Task: estimate the r²SCAN result for ordered SrAl₀.₇₅In₀.₂₅ in Pm, monoclinic.
Answer: density 2.966 g/cm³, mean distance to the nearest neighbour 3.034 Å, lattice constant a 7.922 Å, lattice constant b 4.567 Å, lattice constant c 8.855 Å and β of the conventional cell 107.3 °